DFT results

Calculations on WNi12Sn3 (P4/mmm) with r2SCAN meta-GGA yield a density of states at the Fermi energy of 0.66 per eV per atom.
With r2SCAN meta-GGA, we obtain for In9 Sc2 Sr3 (Immm) an interband ε2 at 3 eV of 15 and an interband ε2 at 5 eV of 5.0.
With r2SCAN+rVV10, we obtain for Ac1 Cs1 Mg1 S3 (P21/m) a dNN(Mg–S) of 2.39 Å, a dNN(Ac–S) of 2.94 Å and a dNN(Cs–S) of 3.56 Å.
With r2SCAN+rVV10 shifted to the HSE06 gap, we obtain for PS2F (Pnna) a long-wavelength refractive index of 2.11, a clamped-ion dielectric permittivity ε(∞) of 4.47, a refractive index at 589 nm of 2.20, a birefringence in the long-wavelength limit of 0.650, a birefringence Δn at 589 nm of 0.767 and a V-number of 16.
With r2SCAN shifted to the HSE06 gap, we obtain for Zn3(AsO4)2 (P21/c) a direct optical absorption onset E_onset at 1 μm⁻¹ of 4.69 eV, a computed optical absorption onset relative to Eg of 0.53 eV, a direct optical absorption onset E_onset at 10 μm⁻¹ of 5.54 eV, a direct absorption coefficient at 589 nm of 0.00 per μm and an ideal solar cell efficiency for a 0.5 μm thick absorber with direct absorption only of 0.0 %.
With r2SCAN meta-GGA, we obtain for Bi2 Ni1 Pt1 Sc2 (Pm) a number of 6s electrons per bismuth atom in filled states of 1.7, an occupied Bi 6s band center relative to the valence band maximum of -11.94 eV, a number of 6p electrons per bismuth atom in filled states of 3.8 and an occupied Bi 6p band center relative to the valence band maximum of -3.66 eV.
With r2SCAN meta-GGA, we obtain for Ir1 La2 Sn1 (Cmcm) an interband ε2 at 0.5 eV of 51, an interband ε2 at 0.75 eV of 40, an interband ε2 at 1 eV of 27, an interband ε2 at 1.25 eV of 25, an interband ε2 at 1.5 eV of 17 and an interband ε2 at 2 eV of 13.
With r2SCAN+rVV10, we obtain for Ba2Pt2Al (R-3m) a product of resistivity and electron mean free path along the least favourable axis of 63.1 ×10⁻¹⁶ Ω m² and a degree of spin polarization of the current of 8 %.
Calculations on RhAl3 (P63/mmc) with r2SCAN meta-GGA yield a stiffness matrix element C11 of 260 GPa, a stiffness matrix element C12 of 153 GPa, a stiffness matrix element C13 of 46.8 GPa, a stiffness matrix element C33 of 322 GPa and a stiffness matrix element C44 of 58.6 GPa.
With r2SCAN+rVV10, we obtain for C16H12Cd3N2O16 (P-1) a bulk modulus K of 33 GPa.
With r2SCAN+U, we obtain for Ge1 Na1 O5 U1 (C2/c) an abs(CQ) for Ge of 9.47 MHz and a max. NQR freq. (Ge) of 1.47 MHz.
Calculations on BaCa4Ag5 (P4/mmm) with r2SCAN meta-GGA yield an interband ε2 at 0.5 eV of 53, an interband ε2 at 0.75 eV of 16, an interband ε2 at 1 eV of 7.9, an interband ε2 at 1.25 eV of 5.5, an interband ε2 at 1.5 eV of 6.9 and an interband ε2 at 2 eV of 10.
With r2SCAN meta-GGA, we obtain for Ge2 Lu2 Mg1 (P4/mbm) an E_form of -0.79 eV/atom.
With r2SCAN shifted to the HSE06 gap, we obtain for In1 Na4 S8 Sc3 (R-3m) a computed optical absorption onset relative to Eg of 0.13 eV, a direct optical absorption onset E_onset at 10 μm⁻¹ of 3.41 eV, a direct absorption coefficient at 589 nm of 0.00 per μm and an ideal solar cell efficiency for a 0.5 μm thick absorber with direct absorption only of 12.6 %.
Calculations on HfGe2F8 (C2/m) with r2SCAN+rVV10 yield a computed minimum direct band gap with spin-orbit coupling of 5.27 eV.
With r2SCAN meta-GGA, we obtain for Al3 Mn1 Ni4 (R-3m) an average volume of manganese atoms by Bader partitioning of 10.8 Å3, an average volume of nickel atoms by Bader partitioning of 16.5 Å3 and an average volume of aluminum atoms by Bader partitioning of 6.0 Å3.